Simulation summary

We ran r²SCAN on Ca2SnMg2Se5 (I4mm) and found that its electron band mass is 0.13 m₀.
When Cu2MoSe4 (copper molybdenum selenide) (I-42m) is calculated with rev-vdW-DF2, the electron band mass is 1.17 m₀.
We ran HSE06 on MoTe2 (P-6m2) (at 2 GPa) and found that its electron band mass is 0.47 m₀.
We ran HSE06 on KBaBi intermetallic (F-43m) and found that its electron band mass is 0.19 m₀.
When Pb3STe2 (Immm) ((010) plane strained biaxially by +1.5%) is calculated with r²SCAN (remark: doubtful), the electron band mass is 0.17 m₀.
We ran BEEF-vdW on WMo3S7Te (P3m1) and found that its electron band mass is 0.45 m₀.
We ran SCAN on ZnNi2Br6 (zinc nickel bromide) (P-31m) (remark: doubtful) and found that its electron band mass is 1.80 m₀.
When Mg2In2Se3Te2 (P-3m1) is calculated with rev-vdW-DF2, the electron band mass is 0.27 m₀.